| compound | symmetry | system | method | result |
|---|---|---|---|---|
| Ga2SeS | - | As substituting for S in a sheet, 1 in 8 | r2SCAN meta-GGA | electron affinity 5.39 eV |
| (110) Ag2 F5 Pd1 surface | C2/c | d_slab = 9.6 Å | r2SCAN meta-GGA | calculated minimum direct band gap 0.256 eV |